First-principles data

DFT-LDA predicts that HfZr3Se6Te2 [P3m1] (-0.75% biaxial strain in the (0001) plane) has a near-Fermi-level density of states (DOS, window half-width ≈ 0.4 eV) of 0.241 states/eV per atom.